First-principles data

When a thin (101)-oriented layer of Ca3W2N6 (approximately 8 Å thick, indexed in the unit cell of the ordered structure) is calculated with DFT (PBEsol), the lattice constant a is 3.873 Å, the lattice constant b is 19.90 Å, the mean distance to the nearest neighbour is 2.007 Å and the height between the outermost atoms is 7.543 Å.
When Nb_Ta in TaVPd6 (space group No. 123) (1/4 substitution) is calculated with r2SCAN meta-GGA, the lattice constant a is 5.555 Å, the lattice constant c is 3.898 Å, the mean distance from the doped site to its 12 nearest neighbours is 2.772 Å and the change in volume per atom is 0.033 %.